First-principles data

HSE06 hybrid DFT predicts that CrP4 (C2/c) (remark: doubtful) has a calculated Eg of 0.61 eV.
HSE06 hybrid DFT gives a neutral vacancy on the Ta sublattice (site 2 of 2) in Ta3ZrC4 (I4/mmm, #139) (32-atom cell, from the pure elements) (remark: doubtful: it includes the strain energy of another functional's geometry) a formation energy E_f of 5.24 eV.
r2SCAN meta-GGA predicts that Mn-site vanadium in Ni3Co3FeMn (Pmmm, #47) (1 in 4) (remark: doubtful) has a unit-cell edge length a of 3.488 Å, a lattice parameter b of 3.619 Å, a unit-cell edge length c of 7.046 Å, an average bond length at the dopant site (12 nearest neighbors) of 2.511 Å and a change in cell volume per atom of -0.603 %.
r2SCAN meta-GGA gives S-site As (next to 1 Sn and 2 Ti) in a sheet of SnTi2Hf2S10 (1 in 30) (remark: doubtful) a substitutional energy of 2.52 eV.
r²SCAN+rVV10 predicts that a neutral vacancy on the Pt sublattice in PtHfTe4 (P-3m1, #164) (24-atom cell) has an average outward movement of the atoms coordinating the defect site of -0.094 Å and a maximum change in position of a host atom of 0.627 Å.
DFT (PBEsol) predicts that Fe5Co2Rh (I4/mmm) has an isotropic aggregate VS of 3.384 km/s and a Debye temperature from elastic constants of 496.5 K.
HSE06 hybrid DFT predicts that a (100) slab of Cu2NiMn (I-4m2, #119) (7.2 Å film) has an electron work function of 4.08 eV.
MACE-MPA-0+D3(BJ) (machine-learned potential) predicts that Te-site Ge in β-GaTe (1 in 16) has a substitutional energy of 1.51 eV.